* CoPt$_4$Cu$_7$ (No. 10): HSE (remark: doubtful: it includes the strain energy of another functional's geometry) ΔE$_{mix}$ vs. Cmmm Co$_5$Cu$_7$ and Cmmm Pt$_5$Cu$_7$ -88.93 meV per atom